Calculations on the amorphous Sr0.7Y0.3O1.15/Ge interface with r2SCAN with hybrid band edges (remark: a learned potential made the glass; this method failed its lab check) yield an electron barrier of 2.061 eV and a hole barrier of 1.992 eV. With r2SCAN with HSE06 band edges, we obtain for VPt3 on CdSe(000-1) (remark: this method failed its lab check) an electron barrier of 0.67 eV and a hole barrier of 0.75 eV. Calculations on the TiN(001)–Sr-terminated orthorhombic perovskite-type SrHfO3(101) interface with r2SCAN+rVV10 with HSE06 band edges yield an electron barrier of 0.99 eV. With r2SCAN with HSE06 band edges, we obtain for the Nb/CdZnTe2(110) interface (remark: this method failed a lab check: a barrier's change between two contacts on one III–V crystal; this method failed a lab check: a barrier's change between two nitrides or other such compounds on Si or Ge) an electron barrier of 0.45 eV and a hole barrier of 1.03 eV.